First-principles data

When TiPdZnAl in #216 is calculated with DFT-r2SCAN, the unscreened intraband plasma energy is 4.36 eV, the ħω of the lowest plasmon is 14.77 eV, the solar absorptance of an opaque sample is 50 %, the daylight transmittance of a 10 nm film is 35 % and the average interband ε₂ between 800 and 2500 nm is 20. When CaRhAs₂ in #139 is calculated with DFT-r2SCAN, the unscreened intraband plasma energy is 4.79 eV, the minimum unscreened plasma energy over polarizations is 1.41 eV, the ħω of the lowest plasmon is 16.34 eV, the plasmonic figure of merit −ε′/ε″ at 633 nm is 0.20, the solar absorptance of an opaque sample is 41 % and the daylight transmittance of a 10 nm film is 33 %. We ran DFT-r2SCAN on Mn5NiRh4 in P4/mmm and found that its unscreened intraband plasma energy is 4.64 eV, its minimum unscreened plasma energy over polarizations is 4.34 eV, its plasmonic figure of merit −ε′/ε″ at 633 nm is 0.35, its solar absorptance of an opaque sample is 39 %, its daylight transmittance of a 10 nm film is 29 % and its hyperbolic bandwidth is 0.00 eV. We ran DFT-r2SCAN on LaAuIn₃ in #107 and found that its unscreened intraband plasma energy is 3.79 eV, its minimum unscreened plasma energy over polarizations is 2.53 eV, its ħω of the lowest plasmon is 11.49 eV, its plasmonic figure of merit −ε′/ε″ at 633 nm is 0.13, its solar absorptance of an opaque sample is 39 % and its daylight transmittance of a 10 nm film is 19 %. When MgRu₂Ge₂ in #127 is calculated with DFT-r2SCAN, the unscreened intraband plasma energy is 4.31 eV, the minimum unscreened plasma energy over polarizations is 4.10 eV, the ħω of the lowest plasmon is 1.13 eV, the optical transparency window width ΔE above the plasmon is 0.00 eV, the solar absorptance of an opaque sample is 48 % and the daylight transmittance of a 10 nm film is 34 %. When BaInAl in #12 is calculated with DFT-r2SCAN, the unscreened intraband plasma energy is 2.03 eV, the minimum unscreened plasma energy over polarizations is 1.59 eV, the ħω of the lowest plasmon is 10.75 eV, the solar absorptance of an opaque sample is 43 %, the daylight transmittance of a 10 nm film is 16 % and the hyperbolic bandwidth is 0.00 eV. We ran DFT-r2SCAN on Sr₃Pd₂Zn₉ in #71 and found that its unscreened intraband plasma energy is 4.42 eV, its minimum unscreened plasma energy over polarizations is 3.70 eV, its ħω of the lowest plasmon is 11.27 eV, its plasmonic figure of merit −ε′/ε″ at 633 nm is 0.96, its solar absorptance of an opaque sample is 29 % and its daylight transmittance of a 10 nm film is 34 %. We ran DFT-r2SCAN on Rh₄Zn₅Ge in #12 and found that its unscreened intraband plasma energy is 4.73 eV, its minimum unscreened plasma energy over polarizations is 3.48 eV, its ħω of the lowest plasmon is 16.05 eV, its plasmonic figure of merit −ε′/ε″ at 633 nm is 0.09, its solar absorptance of an opaque sample is 42 % and its daylight transmittance of a 10 nm film is 27 %. We ran DFT-r2SCAN on C14 Laves phase CaCd₂ and found that its unscreened intraband plasma energy is 4.31 eV, its minimum unscreened plasma energy over polarizations is 4.20 eV, its ħω of the lowest plasmon is 8.88 eV, its plasmonic figure of merit −ε′/ε″ at 633 nm is 0.79, its solar absorptance of an opaque sample is 28 % and its daylight transmittance of a 10 nm film is 30 %. When Sr2Pd2Sn3 in C2/m is calculated with DFT-r2SCAN, the unscreened intraband plasma energy is 3.86 eV, the minimum unscreened plasma energy over polarizations is 3.67 eV, the ħω of the lowest plasmon is 11.90 eV, the plasmonic figure of merit −ε′/ε″ at 633 nm is 0.12, the solar absorptance of an opaque sample is 43 % and the daylight transmittance of a 10 nm film is 28 %. We ran DFT-r2SCAN on Sr2Ir2InSn3 in Cm and found that its unscreened intraband plasma energy is 3.96 eV, its minimum unscreened plasma energy over polarizations is 3.18 eV, its ħω of the lowest plasmon is 13.02 eV, its plasmonic figure of merit −ε′/ε″ at 633 nm is 0.05, its solar absorptance of an opaque sample is 47 % and its daylight transmittance of a 10 nm film is 36 %. We ran DFT-r2SCAN on SrIn₄ in #63 and found that its unscreened intraband plasma energy is 5.61 eV, its minimum unscreened plasma energy over polarizations is 4.79 eV, its ħω of the lowest plasmon is 11.07 eV, its plasmonic figure of merit −ε′/ε″ at 633 nm is 1.3, its solar absorptance of an opaque sample is 22 % and its daylight transmittance of a 10 nm film is 24 %.